First-principles data

We ran WC on a thin (100)-oriented layer of LaAuGaAl2 (approximately 9 Å in thickness, {100}-oriented with respect to the parent tetragonal axes) and found that its density of states within about 0.2 eV of the Fermi level is 0.595 states/eV per atom.

We ran HSE06 on Mn2SnF6 (11-20) (space group P-31m, #162) (5.5 Å slab) and found that its largest spin moment on one atom is 4.329 μB.

We ran mBEEF on MgZr2N3 (space group Pnma, #62) and found that its density of states within about 0.4 eV of the Fermi level is 0.167 states/eV per atom.

When Y3PS2 (10-10) (space group P-3m1, #164) (13.5 Å slab) is calculated with PET-OMat-S (machine-learned potential), the surface energy is 1.11 J/m2.

We ran r2SCAN+D3(BJ) on Cl substituting for S (site 7 of 9) in Hf3Zr2S9Se (space group P3m1) (1 in 27) and found that its lattice constant a is 3.654 Å, its lattice constant c is 29.52 Å, its mean distance from the doped site to its 3 nearest neighbours is 2.705 Å and its change in volume per atom is -0.125 %.

We ran rMS-RPBEl on Y2Cr2C3 (010) (space group C2/m, #12) (8.4 Å slab) and found that its density of states within about 0.2 eV of the Fermi level is 0.539 states/eV per atom.

We ran LDA on neutral Ti_Ni in TiPdNiAl (space group F-43m, #216) (supercell of 32 atoms) and found that its density of states within about 0.4 eV of the Fermi level is 0.844 states/eV per atom, its net spin moment of the cell is 0.003 μB and its largest spin moment on one atom is 0.002 μB.

When Co2Cu5 (100) (space group Immm, #71) (6.1 Å slab) is calculated with PBEsol, the work function is 4.58 eV.

When As substituting for S in LiAgAl2S4 (space group I-4) (1 in 16) is calculated with HSE06, the computed widest gap near the Fermi level is 1.830 eV, the computed gap between filled and empty levels is 1.234 eV, the net spin moment of the cell is 1 μB and the largest spin moment on one atom is 0.356 μB.

When Sc4CP2 (010) (space group Pbam, #55) (10.3 Å slab) is calculated with r2SCAN, the surface energy is 1.70 J/m2.

When K4H3F (space group I4/mmm, #139) is calculated with PBEsol, the elastic Debye temperature is 319.9 K.

We ran PBEsol on Au4SiO4 (space group P4_2/n, #86) (remark: doubtful: two programs disagree under PBEsol) and found that its formation energy is -0.68 eV/atom.

We ran PBEsol on ScZr5Ru4 (space group P4/mmm, #123) and found that its lowest optical phonon at the zone centre (negative if imaginary) is 46.69 cm⁻¹.

When Au_Mo in 2H-molybdenum diselenide (space group P6_3/mmc, #194) (doped with 12.5% gold) is calculated with HSE06+D3(BJ), the computed gap between filled and empty levels is 0.000 eV.

When the (11-20) surface of Ti2PBi (space group P63/mmc) (3.6 Å film) is calculated with r2SCAN, the mean distance to the nearest neighbour is 2.494 Å, the distance between the film's outermost nuclei is 3.211 Å and the shortest distance between two atoms is 2.386 Å.

When Na_Si in 1T-silicon ditelluride (sublattice concentration 1/9) is calculated with r2SCAN+rVV10, the substitution energy is -0.12 eV.

When BiSbSi2O7 (space group C2, #5) is calculated with vdW-DF-C09 (remark: doubtful: it relaxed to a cell whose proportions differ from the given one's by over 8%), the formation energy is -2.19 eV/atom.

When Cu3AgCd2Ge2S2Te6 (space group P1, #1) is calculated with MACE-MPA-0 (machine-learned potential), the shear modulus (Hill average) is 14.84 GPa, the Young's modulus (Hill average) is 39.91 GPa, the highest zone-centre vibration of the computed cell is 283.7 cm⁻¹, the energy of mixing from Cu2CdGeSTe3 and Ag2CdGeSTe3 in the Cm structure is 2.621 meV/atom, the Poisson's ratio (Hill average) is 0.344 and the longitudinal speed of sound in a polycrystal is 3.361 km/s.

When Zr2NiS4 (010) (space group Cm, #8) (5.5 Å slab) is calculated with SG4 (remark: doubtful: it includes the strain energy of another functional's geometry), the surface energy is 1.09 J/m2.

We ran PBEsol on a neutral Si vacancy (site 5 of 8) in SnGe5Si8 (space group Cm) (28-atom cell, from the pure elements) and found that its formation energy is 1.53 eV.

When the (10-10) surface of CuPd6AuSn4 (space group P-3m1) (11.7 Å film) is calculated with r2SCAN, the density of states within about 0.2 eV of the Fermi level is 0.396 states/eV per atom.

When Li2TlAsSeS3 (space group Cm, #8) is calculated with MS-PBEl, the formation energy is -0.64 eV/atom.

When Ta8Pd (space group I4/mmm, #139) is calculated with PBEsol, the elastic constant C33 is 290.5 GPa, the elastic constant C44 is 83.48 GPa, the Poisson's ratio (Hill average) is 0.339, the longitudinal speed of sound in a polycrystal is 4.352 km/s, the transverse speed of sound in a polycrystal is 2.149 km/s and the elastic Debye temperature is 277.7 K.

When YRhZn3Cd (space group R3m, #160) is calculated with r2SCAN (remark: doubtful: the gap is so narrow that the bands may be inverted), the electron effective mass is 0.65 m_e.

We ran r2SCAN on Mn4FeNi5 (110) (space group C2/m, #12) (7.7 Å slab) and found that its surface energy is 2.02 J/m2.

When neutral Ir_Mg in Mg3Y3IrCuZn (space group P3, #143) (supercell of 27 atoms) is calculated with r2SCAN, the density of states within about 0.4 eV of the Fermi level is 0.698 states/eV per atom.

We ran HSE12 on MgFe2 (10-10) (space group P6_3/mmc, #194) (12.4 Å slab) and found that its work function is 3.82 eV.

When S_P (site 3 of 3) in B5P3AsSb (space group R3m, #160) (sublattice concentration 1/12) is calculated with PBEsol, the substitution energy is 1.45 eV.

We ran BEEF-vdW on Sr2Ga3Al (space group P-6m2, #187) and found that its density of states within about 0.4 eV of the Fermi level is 0.452 states/eV per atom.

We ran PBEsol on Ti5WGe2Si2 (010) (space group Cmmm, #65) (4.4 Å slab) and found that its computed band gap is 0.00 eV.

We ran rev-vdW-DF2 on a neutral Al-on-Sc antisite in ScPt6Al (space group P4/mmm) (32-atom cell, from the pure elements) (remark: doubtful: it includes the strain energy of another functional's geometry) and found that its formation energy is 1.69 eV.

We ran rev-vdW-DF2 on Y5ZrSb6 (010) (space group C2/m, #12) (6.4 Å slab) and found that its density of states within about 0.2 eV of the Fermi level is 0.657 states/eV per atom.